First-principles data

In4Ga2SeS5, sheet by SCAN (remark: doubtful: it includes the strain energy of another functional's geometry) → energy of mixing from In2GaSe3 and In2GaS3 as such sheets -0.513 meV/atom